Calculated properties

crystal & space group & system & method & remark & result \\
\hline
gas-phase dissociation SnMe3(CH2Ph) → SnMe3 + CH2Ph & - & - & PBE0-D3(BJ)//ωB97X-D3(BJ) & not checked against measurements & D_0 2.43 eV \\
bare Mo(110) & - & F atom (in F3Si; bonded to Si) of reacted SiF4 (split into F3Si (on Mo) and F (on Mo)), coverage 0.89 per nm² & PBEsol ΔSCF on r2SCAN+rVV10 geometries & its lab check passed, but had no case like this; other products may be lower & F 1s core-electron binding energy (CEBE) from E$_F$ on a scale anchored to one measured line 685.87 eV \\
monoclinic (P21/c) Hf0.75Zr0.25O2 with La on 12.5% of the cation sites and compensating vacancies on 3.12% of the O sites & - & stress-free, one quasi-random Hf21Zr7La4O62 cell & r2SCAN+rVV10 & - & average effective coordination number of La 6.6; mean bond length of lanthanum atoms 2.394 Å; average effective coordination number of Hf 6.5; mean bond length of hafnium atoms 2.126 Å; average effective coordination number of Zr 6.4; mean bond length of zirconium atoms 2.133 Å \\
amorphous In-Ga-Zn oxide (In:Ga:Zn = 3:1:1) & - & In atom (bonded to 4 O; to 5 O without the defect; 2.58 Å from the defect) at an O vacancy holding one H (charge +1; as H on metal; the missing O was bonded to 3 In and 1 Ga; nearest metals Ga at 1.7 Å, In at 2.3 Å, In at 2.6 Å, In at 2.7 Å and In at 3.3 Å) & DFT-r2SCAN & not checked against measurements; a learned potential made the glass; without the cell's charged background, about 0.2 eV higher per unit of positive charge; with the core hole its sign may differ & initial-state In 1s core-level binding energy shift relative to the In average in the defect-free film 0.76 eV; In 1s binding energy shift without final-state effects, relative to the same atom in the absence of the defect 0.26 eV \\
the aqueous oxidation of the Ge-H bond of Ge(GeH3)F2-H (a cluster model of germanium) by H2O2 & - & 3 further explicit waters, etchant at 1 mol/L, multistep oxidation & PBE0-D3(BJ)/SMD//B3LYP-D4 & this method missed its lab check; ωB97M-V's barriers for Ge and SiGe are far above those from measured etch rates & free energy of activation ΔG$_{act}$ (25 °C, max. rise from reactants or any prior minimum) 118.5 kJ/mol; per-bond log10 TST rate (rate in s⁻¹) for 1 M etchant at T = 25 °C -8.0 \\
an isolated pair of neutral Al and Co atoms & - & lowest electronic state found, relative to the separate atoms & scalar-relativistic Hartree-Fock & not checked against measurements & interaction energy at a separation of 0.15 Å 11785.6 eV; interaction energy at a separation of 0.2 Å 6744.5 eV; interaction energy at a separation of 0.25 Å 4310.6 eV; interaction energy at a separation of 0.3 Å 2830.2 eV; interaction energy at a separation of 0.35 Å 1905.0 eV; interaction energy at a separation of 0.4 Å 1328.2 eV \\
GeO$_2$ in non-crystalline form & - & reaction Ge-O + H2 → Ge-H + H-O of one molecule with one Ge-O bond, single typical site: bond length 1.75 Å, Ge under attack with 4 O neighbors, departing O with 2 Ge neighbors and a bond angle of 132° & PBE0-D3(BJ) on r2SCAN+rVV10 geometries & not checked against measurements; a learned potential made the glass & energy of the pre-reaction complex relative to the gas-phase molecule and the bare glass -0.10 eV \\
aqueous-phase scission of the yttrium–oxygen bond in YCl$_2$(H$_2$O)-OY(OH)$_2$(H$_2$O) (a molecular model for Y$_2$O$_3$) by the OH⁻ ion & - & 1 M etchant, +3 explicit H2O, hydrolytic cleavage & ωB97M-V/C-PCM//B3LYP-D4 & this method missed its lab check; rough, as its top isn't a saddle; the metal has fewer neighbors than in many solids, so may react far more easily than its film; the metal may hold too few waters; ωB97M-V's barriers on metals are below measured ones; forms with a further bridge, which can be much lower, were left out & free energy of activation ΔG$_{act}$ (25 °C, max. rise from reactants or any prior minimum) 79.7 kJ/mol; per-bond log10 TST rate (rate in s⁻¹) for 1 M etchant at T = 25 °C -1.2 \\
tetragonal ScAg$_2$ & I4/mmm & - & RPBE + Boltzmann transport with electron-phonon scattering & the same calculation in r2SCAN missed its lab check on Hall coefficients for a constant mean free path & ordinary R$_H$ at 295 K (H ∥ a, low-field limit, negative if electron-like) -2.66 ×10⁻¹⁰ m³/C; 295 K low-field ordinary Hall coefficient (B along c, electrons negative, holes positive) 1.48 ×10⁻¹⁰ m³/C; directional mean of the ordinary Hall coefficient for ω$_{cτ}$ ≪ 1 at 295 K (R$_H$ < 0 for electrons) -1.28 ×10⁻¹⁰ m³/C; lattice-scattering-limited Hall mobility at 295 K based on averages over directions 13 cm2/V·s \\
layer of CO adsorbed on the silicon-terminated (10$\bar{1}$1) face of hexagonal-phase MoSi$_2$ & - & slab cell with a surface area of 1.07 nm² & optB88-vdW//rev-vdW-DF2 & not checked against measurements & average adsorption energy per adsorbate at a coverage of 0.9 nm⁻² (negative if bound) -1.34 eV; average adsorption energy per adsorbate at a coverage of 3.7 nm⁻² (negative if bound) -1.09 eV; average adsorption energy per adsorbate at a coverage of 5.6 nm⁻² (negative if bound) -0.96 eV; average adsorption energy per adsorbate at a coverage of 7.5 nm⁻² (negative if bound) -0.85 eV; average adsorption energy per adsorbate at a coverage of 9.4 nm⁻² (negative if bound) -0.75 eV \\
stack of α-In2Se3 (fourfold side down), α-In2Se3 (fourfold side down) and α-In2Se3 (fourfold side up) (bottom to top) in AbBcA CbBaC AcBbA stacking & - & site order: bottom to top, uppercase = anion & rev-vdW-DF2 & not checked against measurements; rough, as the gap is nearly or fully closed & mean electrostatic potential at the atomic positions in layer 2 referenced to that in layer 1 (bottom layer counted first) -810.2 mV; mean electrostatic potential at the atomic positions in layer 3 referenced to that in layer 2 (bottom layer counted first) 82.2 mV \\
amorphous SiO$_2$ with 4.1×10¹⁴ OH/cm² & - & reaction O-H* + HfCl4 → O-HfCl3* + HCl at a full inhibitor layer of bis(dimethylamino)dimethylsilane (bound by SiMe2(NMe2)2 + H* → SiC4H12N* + C2H7N; 2.1 per nm²), in-plane cell area 1.45 nm² & ωB97M-V//r2SCAN+rVV10 & not checked against measurements; one patch of a glass that a learned potential made; the slab has a lower form & ΔE$_r$ for forming the adsorbed products from the non-interacting reactants -1.09 eV; reaction energy to the fully separated products, referenced to the separated reactants -0.59 eV \\
splitting of chemisorbed Al(CH$_3$)BrCl into adsorbed Al(CH$_3$)Cl and a bromine adatom on Al-terminated Al$_3$Ta(110) & - & - & harmonic transition-state theory on rev-vdW-DF2 & this method missed its lab check on barriers & decadic logarithm of the forward rate coefficient in s⁻¹ at 200 °C 8.3; decadic logarithm of the forward rate coefficient in s⁻¹ at 300 °C 9.1; decadic logarithm of the forward rate coefficient in s⁻¹ at 400 °C 9.6; log10 k$_b$ (s⁻¹ per site, unit coverages) at 300 °C 11.9; log10 of the reaction probability per incident gas molecule at 300 °C 0.0 \\
F on O's site in amorphous Ga-Zn oxide (Ga:Zn = 1:2) & - & at an O site originally bonded to Ga at 1.83 Å, Ga at 1.85 Å, Zn at 1.99 Å, Fermi level at the conduction band minimum, against ½F2 and ½O2 & DFT-r2SCAN & a learned potential made the glass; not checked against measurements; one site in one model & energy of formation for charge state +1 -0.26 eV; energy of formation for charge state -1 1.08 eV \\
P on Ti sites of the (131) twin boundary in the C54 polymorph of TiSi$_2$ & - & 1.37 solutes/nm², a < b < c setting & DFT-r2SCAN & not checked against measurements & segregation energy from the same sort of site in bulk TiSi$_2$ (negative if bound) at the most stable site -1.15 eV \\
single Ir adatom on the Cu(100) surface & - & - & transition-state theory on r2SCAN+rVV10 & this method missed its lab check on barriers; the prefactor is assumed, and may be tenfold off & surface exchange rate per path for the adatom at 25 °C 4.7 s⁻¹; surface exchange rate per path for the adatom at 100 °C 1100 s⁻¹; surface exchange rate per path for the adatom at 250 °C 570000 s⁻¹; surface exchange rate per path for the adatom at 400 °C 1.8e+07 s⁻¹ \\